First-principles data

Compound & Symmetry & Theory & Result \\
\hline
SrMg3Ag & P21/m, monoclinic & r²SCAN & Mg–Ag nearest-neighbor distance 2.83 angstrom; Sr–Ag nearest-neighbor distance 3.18 angstrom \\
KTeOF3 & P21 & r²SCAN & Te–O nearest-neighbor distance 1.80 angstrom; Te–F nearest-neighbor distance 1.93 angstrom; K–F nearest-neighbor distance 2.64 angstrom \\